Crystal; Space group; Functional; Mixing energy relative to Hf3Pt2Se10 and Zr3Pt2Se10 in the C2/m structure [meV/atom]
HfZr2Pt2Se10; C2/m; HSE06+D3; 0.923